First-principles data

[HSE06] GaNH₃F₃ (Aem2), (1 2 0) face, terminated by half a layer of H₄F₂ over N, from the bulk band edges: ionization energy = 10.23 eV
[HSE06] silver phosphide Ag₃P₁₁ (Cm), (2 0 1̄) face, terminated by P over Ag, from the bulk band edges: ionization energy = 5.24 eV